DFT results

- Ca$_{8}$CoPt (Fm-3m): r2SCAN-L volume 34 Å^3/atom
- LiFeF$_{4}$ (Cmmm): r2SCAN+rVV10 volume 11 Å^3/atom
- Sr$_{6}$Te$_{3}$S$_{2}$Se (C2): optB88-vdW volume 33 Å^3/atom
- Cd$_{4}$SnSe$_{5}$ (I4/mmm): HSE volume 24 Å^3/atom
- ScAgSe$_{2}$ (P2/m): GGA-PBEsol volume 23 Å^3/atom
- CrFeCoSi (F-43m): HISS (remark: doubtful) volume 13 Å^3/atom
- K$_{2}$YScTe$_{4}$ (P2/m): HSE volume 34 Å^3/atom
- Cs$_{4}$TlCl$_{5}$ (I4), uniaxial strain ε = -2.4% along [100]: r2SCAN+SOC volume 41 Å^3/atom